## Mo(110) slab with a p(2×1) array of O adatoms in threefold-coordinated hollows (½ monolayer), C atom (in C13H17HfO; bonded to 3 H and C; 4.8 Å above the adsorbate-free surface's top heavy atom) of reacted Hf(MeCp)2Me(OMe) (split into C13H17HfO (on Mo and O) and CH3 (on Mo)), adsorption density 0.55 nm⁻²
r²SCAN+rVV10 results
remark: other products may be lower
C-H bond distance: 1.09 Å
internuclear distance of the carbon-carbon bond: 1.49 Å

## a single Ni adatom on Al(110)
RPBE results
remark: the same calculation in r2SCAN+rVV10 missed its lab check on barriers; the adatom is metastable, as it's lower once it enters or rearranges the surface
lowest hopping diffusion barrier: 0.620 eV
hopping barrier in the direction with the second-lowest diffusion barrier: 1.249 eV
barrier for replacement of a surface-layer atom by the adatom (exchange process): 0.470 eV